* GaY2Lu2N5 (space group R-3m): SevenNet-l3i5 (machine-learned potential) energy of formation -1.42 eV per atom
* ordered Hg0.4Zn0.6S0.6Te0.4 (space group R3m): PET-MAD-S 1.6 (machine-learned potential) energy of formation -0.52 eV per atom
* CdPbSTe (space group R3m): BEEF-vdW energy of formation -0.45 eV per atom
* Sn3Sb2 (space group P-3m1): rev-vdW-DF2 (remark: doubtful: it includes the strain energy of another functional's geometry) energy of formation 0.10 eV per atom
* NbVS3Te (space group P3m1): HSE06+D3(BJ) energy of formation -1.03 eV per atom
* HgZn2BeTe4 (space group P-42m): HSE06 hybrid DFT energy of formation -0.47 eV per atom
* RhMo7 (space group P4/mmm): r2SCAN meta-GGA energy of formation 0.07 eV per atom
* Na2YInO4 (space group P2/m): SevenNet-l3i5 (machine-learned potential) energy of formation -2.20 eV per atom